{"compound": "MoSSe", "space_group": "P-6m2", "system": "300 K", "method": "r2SCAN+rVV10", "Λ_median of heat-carrying phonons [nm]": 150, "median velocity of the phonons responsible for heat conduction [km/s]": 3.3, "median lifetime of heat-carrying phonons [ps]": 34}